DFT results

According to r2SCAN, half-Heusler GdPtSb has a bandgap pressure coefficient α$_{P}$ of 67.2 meV/GPa, a computed bandgap volume deformation potential α$_{V}$ of -7.03 eV, a computed hydrostatic deformation potential of the lowest direct gap (dE/d ln V) of -7.03 eV, a fractional change in magnetic moment per fractional change in volume of 0.02 and a K of 105 GPa.
At the r2SCAN+rVV10 level, ordered BaTe$_{0.5}$Se$_{0.5}$ (space group P4/mmm) shows a bandgap pressure coefficient α$_{P}$ of -53.3 meV/GPa, a computed bandgap volume deformation potential α$_{V}$ of 1.91 eV, a computed hydrostatic deformation potential of the lowest direct gap (dE/d ln V) of 1.91 eV and a K of 35.8 GPa.
At the r2SCAN+rVV10 level, C14H10AgN5O3S2 (space group P2/c) shows a bandgap pressure coefficient α$_{P}$ of -149 meV/GPa, a computed bandgap volume deformation potential α$_{V}$ of 2.30 eV, a computed hydrostatic deformation potential of the lowest direct gap (dE/d ln V) of 3.13 eV and a K of 15.4 GPa.
At the r2SCAN level, SrVTeO6 (space group P-31c) shows a bandgap pressure coefficient α$_{P}$ of -2.3 meV/GPa, a computed bandgap volume deformation potential α$_{V}$ of 0.21 eV, a computed hydrostatic deformation potential of the lowest direct gap (dE/d ln V) of 0.20 eV, a fractional change in magnetic moment per fractional change in volume of 0.18 and a K of 92.3 GPa.
According to r2SCAN, Ba2SrMoO6 (space group C2/m) has a bandgap pressure coefficient α$_{P}$ of 10.8 meV/GPa, a computed bandgap volume deformation potential α$_{V}$ of -1.20 eV, a computed hydrostatic deformation potential of the lowest direct gap (dE/d ln V) of -1.84 eV and a K of 111 GPa.
According to r2SCAN, MgZrS$_{3}$ (space group P2$_{1}$/m) has a bandgap pressure coefficient α$_{P}$ of -52.0 meV/GPa, a computed bandgap volume deformation potential α$_{V}$ of 2.61 eV, a computed hydrostatic deformation potential of the lowest direct gap (dE/d ln V) of 2.61 eV and a K of 50.1 GPa.
At the r2SCAN level, NdPS (space group Pnma) (remark: 4f levels left out) shows a bandgap pressure coefficient α$_{P}$ of 21.5 meV/GPa, a computed bandgap volume deformation potential α$_{V}$ of -1.71 eV, a computed hydrostatic deformation potential of the lowest direct gap (dE/d ln V) of 0.88 eV and a K of 79.8 GPa.
According to r2SCAN, TiMnRhAl (space group I-4m2) has a bandgap pressure coefficient α$_{P}$ of -2.8 meV/GPa, a computed bandgap volume deformation potential α$_{V}$ of 0.40 eV, a computed hydrostatic deformation potential of the lowest direct gap (dE/d ln V) of 0.66 eV, a fractional change in magnetic moment per fractional change in volume of 0.99 and a K of 146 GPa.